First-principles data

1. IrNbSr (P4/nmm, No. 129), (100)-oriented surface, 6.8 Å thick film: r2SCAN+D3(BJ) work function 3.23 eV
2. Sr3Mg2Au3Sn (Amm2), (010) surface, 13.5 Å film: HSE03 work function 2.80 eV